Simulation summary

formula, symmetry, functional, CIE L*, CIELAB red-green coordinate a*, CIELAB b*, "CIE 1976 a,b chroma"
CaScMgIn, F-43m, r2SCAN, 75, 4, 0.00, 4